Computed values

| Formula | Symmetry | System | Theory | Remark | Result |
|---|---|---|---|---|---|
| InGaAs2 | Amm2 | - | optB88-vdW | - | density of states N(E) averaged over approximately E$_F$ ± 0.4 eV 0.337 states/eV per atom |
| MAX-phase CGaV₂(101̄0) surface | - | 12.6 Å film | HSE06 | - | density of states N(E) averaged over approximately E$_F$ ± 0.2 eV 0.477 states/eV per atom |
| Co6Ni3Cu | Amm2 | (110) surface, 7.6 Å film | HSEsol | doubtful: it includes the strain energy of another functional's geometry | surface energy σ 2.21 J/m2 |
| N$_2$OZr$_2$(101) surface | I4/mmm | 3.8 Å film | HISS | - | VBM depth below vacuum 6.13 eV |
| In2Ga3As2Sb3 | Imm2 | (010) surface, 8.6 Å film | HSE06 | doubtful: it includes the strain energy of another functional's geometry | surface energy σ 0.49 J/m2 |
| AlGa$_4$In | C2/m | - | HSE06 | doubtful: it includes the strain energy of another functional's geometry | formation energy 0.09 eV per atom |
| Ti3Ni3GeSi2 | P-62m | (10-10) surface, 5.3 Å film | LDA | doubtful: it includes the strain energy of another functional's geometry | surface energy σ 3.11 J/m2 |
| AuCuGe$_2$Sr | I$\bar{4}$m2 | Si substitutional on Ge, 1 in 10 | r2SCAN | - | substitution energy -0.04 eV |